First-principles data

| formula | symmetry | method | static relative permittivity | experiment |
|---|---|---|---|---|
| aluminum orthoborate | P6_322, No. 182 | r2SCAN | 8.5 | - |
| metaboric acid | Cc, No. 9 | r2SCAN | 5.8 | HBO2 (HBO2-II, P21/c): static permittivity 4.21 (ceramic, 94.7% dense, cold sintered, microwave frequency) |
| ordered W0.5Mo0.5O3 | Pc, No. 7 | r2SCAN+U | 40.3 | - |
| ZnTiMoO6 | P3, No. 143 | r2SCANh | 26.4 | - |
| Mn5Ti4O18 | P-1 | PBEsol+U | 29.7 | - |
| wurtzite MgO | P63mc | r2SCAN | 5.8 | MgO (halite, Fm-3m): static permittivity 9.7 |
| Sc2Si4O11 | C222_1, No. 20 | r2SCAN | 9.1 | - |
| Ba2Mg(BO3)2 | R-3m, No. 166 | r2SCAN0 | 10.7 | - |